HSE06@PBE run on Al2AsSb (R3m), (0001) biaxial strain, ε = -1.6% finished: calculated E_g = 1.05 eV
WC run on Ni (Fm-3m) finished: magnetic moment per atom = 0.61 Bohr magnetons per atom [expt.: saturation moment per atom = 0.6 μB (bulk value)]
r2SCAN+D3(BJ) run on Sb2S3 (C2/m), (001) biaxial strain, ε_∥ = +3%, ε_⊥ = 0 finished: strain energy E_s = 10.55 meV/atom, average in-plane stress (σ_xx + σ_yy)/2 (tensile > 0) = 2.027 GPa
LDA run on MnCr3Te4 (P2/m) finished: cell volume per atom = 20.4 Å³/atom
MACE-MPA-0 (machine-learned potential) run on NiAg (P3m1) finished: single-crystal elastic constant C44 = 28.40 GPa, Poisson's ratio (Hill) = 0.345, longitudinal wave velocity of the polycrystalline aggregate = 4.205 km/s, polycrystalline transverse sound velocity = 2.046 km/s, Θ_D (elastic) = 280.1 K
PBEsol run on CPb3 (Pm), uniaxial [100] strain of -1.2% finished: cell volume per atom = 28.3 Å³/atom
PET-OMat-S (machine-learned potential) run on TiGe (F-43m), on the lattice of SnGe finished: longitudinal wave velocity of the polycrystalline aggregate = 2.761 km/s, polycrystalline transverse sound velocity = 0.307 km/s, Θ_D (elastic) = 33.71 K
r2SCAN+D3(BJ) run on AuLiCl2 (R-3m) finished: E_form = -0.97 eV/atom